DFT results

crystal; symmetry; method; remark; result
hexagonal Sc3RuGa3Ge2; P-62m, hexagonal; SevenNet-0 (machine-learned potential); -; "VRH shear modulus G 27.01 GPa; E_VRH 74.19 GPa; elastic stiffness constant C11 119.2 GPa; elastic stiffness constant C12 76.93 GPa; elastic stiffness constant C13 86.26 GPa; elastic stiffness constant C33 152.6 GPa"
tetragonal GaVO4; I-4, tetragonal; DFT (r2SCAN); -; "VRH shear modulus G 9.07 GPa; E_VRH 20.54 GPa; elastic stiffness constant C11 31.81 GPa; elastic stiffness constant C12 -15.76 GPa; elastic stiffness constant C13 6.32 GPa"
orthorhombic TiCuGaAl; Pmmm, orthorhombic; PET-OMAD-S (machine-learned potential); -; "VRH shear modulus G 63.06 GPa; E_VRH 159.7 GPa; Poisson's ratio (Hill) 0.266; polycrystalline P-wave velocity 5.689 km/s; vt (polycrystal) 3.213 km/s; elastic Debye temperature θD 439.9 K"
orthorhombic Nb5Mo3; Pmm2, orthorhombic; PET-OMat-S (machine-learned potential); -; "VRH shear modulus G 44.76 GPa; E_VRH 124.9 GPa; Poisson's ratio (Hill) 0.395; polycrystalline P-wave velocity 5.342 km/s; vt (polycrystal) 2.224 km/s; elastic Debye temperature θD 289.8 K"
orthorhombic Ga3BP4; Pmm2, orthorhombic; PET-OMAD-S (machine-learned potential); -; "VRH shear modulus G 56.77 GPa; E_VRH 141.4 GPa; Poisson's ratio (Hill) 0.246; empirically estimated Vickers hardness 8.572 GPa; polycrystalline P-wave velocity 6.442 km/s; vt (polycrystal) 3.741 km/s"
trigonal YInN2; P3m1, trigonal; DFT-PBEsol; -; "VRH shear modulus G 35.07 GPa; E_VRH 95.35 GPa; elastic stiffness constant C11 191.7 GPa; elastic stiffness constant C12 108.3 GPa; elastic stiffness constant C13 99.36 GPa"
tetragonal MnCuAl; P4/nmm, tetragonal; SevenNet-0 (machine-learned potential); -; "VRH shear modulus G 68.33 GPa; E_VRH 182.1 GPa; elastic stiffness constant C11 251.4 GPa; elastic stiffness constant C12 148.7 GPa; elastic stiffness constant C13 158.8 GPa; elastic stiffness constant C33 205.2 GPa"
tetragonal TiMoCN; P4mm, tetragonal; MACE-MPA-0 (machine-learned potential); -; "VRH shear modulus G 137.9 GPa; E_VRH 357.6 GPa; elastic stiffness constant C11 523.7 GPa; elastic stiffness constant C12 268.0 GPa; elastic stiffness constant C13 145.7 GPa; elastic stiffness constant C33 493.5 GPa"
monoclinic Ag2Pb2S3; C2/m, monoclinic; DFT-PBEsol; -; "VRH shear modulus G 15.73 GPa; E_VRH 41.29 GPa; Poisson's ratio (Hill) 0.313; polycrystalline P-wave velocity 2.814 km/s; vt (polycrystal) 1.468 km/s"
orthorhombic Zn5S4Te; Imm2, orthorhombic; PET-OMAD-S+D3(BJ) (machine-learned potential); -; "VRH shear modulus G 31.98 GPa; E_VRH 83.89 GPa; maximum zone-centre vibrational frequency of the computational cell 346.6 cm-1; Poisson's ratio (Hill) 0.312; polycrystalline P-wave velocity 4.930 km/s; vt (polycrystal) 2.579 km/s"
tetragonal In3Ga2N5; I-4m2, tetragonal; GFN1-xTB (tight binding); -; "VRH shear modulus G 37.04 GPa; E_VRH 97.09 GPa; elastic stiffness constant C11 142.2 GPa; elastic stiffness constant C12 46.77 GPa; elastic stiffness constant C13 68.41 GPa; elastic stiffness constant C33 117.4 GPa"
tetragonal CdIn2GeAs4; I-42m, tetragonal; SG4; -; "VRH shear modulus G 25.98 GPa; E_VRH 67.92 GPa; elastic stiffness constant C11 82.92 GPa; elastic stiffness constant C12 46.71 GPa; elastic stiffness constant C13 47.75 GPa; elastic stiffness constant C33 77.65 GPa"
LaAu2Zn3; P6/mmm; SevenNet-l3i5 (machine-learned potential); -; "VRH shear modulus G 22.36 GPa; E_VRH 61.93 GPa; elastic stiffness constant C11 116.7 GPa; elastic stiffness constant C12 74.48 GPa; elastic stiffness constant C13 73.94 GPa; elastic stiffness constant C33 131.8 GPa"
MgHgGe2As3P; P1; PET-OMAD-S+D3(BJ) (machine-learned potential); -; "VRH shear modulus G 24.80 GPa; E_VRH 65.85 GPa; Poisson's ratio (Hill) 0.328; polycrystalline P-wave velocity 4.163 km/s; vt (polycrystal) 2.107 km/s; elastic Debye temperature θD 246.4 K"
tetragonal Nb3Ru4Cu; I4/mmm, tetragonal; SevenNet-l3i5 (machine-learned potential); -; "VRH shear modulus G 44.94 GPa; E_VRH 126.6 GPa; elastic stiffness constant C11 333.7 GPa; elastic stiffness constant C12 163.6 GPa; elastic stiffness constant C13 216.7 GPa; elastic stiffness constant C33 238.6 GPa"
tetragonal LaCuNiP2; I-4m2, tetragonal; MACE-MPA-0 (machine-learned potential); -; "VRH shear modulus G 49.37 GPa; E_VRH 127.8 GPa; elastic stiffness constant C11 218.0 GPa; elastic stiffness constant C12 55.83 GPa; elastic stiffness constant C13 85.55 GPa; elastic stiffness constant C33 99.98 GPa"
monoclinic In2PSb; Cm, monoclinic; PET-OMAD-S (machine-learned potential); -; "VRH shear modulus G 22.77 GPa; E_VRH 59.43 GPa; Poisson's ratio (Hill) 0.305; empirically estimated Vickers hardness 3.438 GPa; polycrystalline P-wave velocity 3.891 km/s; vt (polycrystal) 2.060 km/s"
cubic LuCu4Au; F-43m, cubic; MACE-MPA-0 (machine-learned potential); -; "VRH shear modulus G 46.38 GPa; E_VRH 122.5 GPa; elastic stiffness constant C11 167.7 GPa; elastic stiffness constant C12 87.36 GPa; elastic stiffness constant C44 51.06 GPa; Poisson's ratio (Hill) 0.321"
hexagonal Ta4VN5; P-6m2, hexagonal; SevenNet-l3i5 (machine-learned potential); -; "VRH shear modulus G 95.22 GPa; E_VRH 261.0 GPa; elastic stiffness constant C11 536.2 GPa; elastic stiffness constant C12 263.1 GPa; elastic stiffness constant C13 171.9 GPa; elastic stiffness constant C33 744.1 GPa"
orthorhombic BaSrCa2O4; Cmmm, orthorhombic; MACE-MPA-0 (machine-learned potential); -; "VRH shear modulus G 55.33 GPa; E_VRH 136.8 GPa; maximum zone-centre vibrational frequency of the computational cell 462.7 cm-1; Poisson's ratio (Hill) 0.236; polycrystalline P-wave velocity 5.989 km/s; vt (polycrystal) 3.521 km/s"
hexagonal AuCoSe2; P63/mmc, hexagonal; PET-MAD-S 1.6 (machine-learned potential); -; "VRH shear modulus G 32.68 GPa; E_VRH 87.56 GPa; elastic stiffness constant C11 118.9 GPa; elastic stiffness constant C12 47.83 GPa; elastic stiffness constant C13 61.66 GPa; elastic stiffness constant C33 322.0 GPa"
trigonal SrMn2Bi2; P-3m1, trigonal; HISS; not the ground state; "VRH shear modulus G 24.14 GPa; E_VRH 60.20 GPa; elastic stiffness constant C11 76.27 GPa; elastic stiffness constant C12 26.50 GPa; elastic stiffness constant C13 21.49 GPa; elastic stiffness constant C33 66.62 GPa"
trigonal Ta3W2Ti; P3m1, trigonal; PET-MAD-S 1.6 (machine-learned potential); -; "VRH shear modulus G 47.68 GPa; E_VRH 130.4 GPa; elastic stiffness constant C11 236.9 GPa; elastic stiffness constant C12 134.7 GPa; elastic stiffness constant C13 123.7 GPa; elastic stiffness constant C33 242.8 GPa"
orthorhombic Cs2Mg3SiAs4; C222, orthorhombic; PET-OMat-S (machine-learned potential); -; "VRH shear modulus G 15.78 GPa; E_VRH 38.49 GPa; maximum zone-centre vibrational frequency of the computational cell 353.6 cm-1; Poisson's ratio (Hill) 0.220; polycrystalline P-wave velocity 3.412 km/s; vt (polycrystal) 2.044 km/s"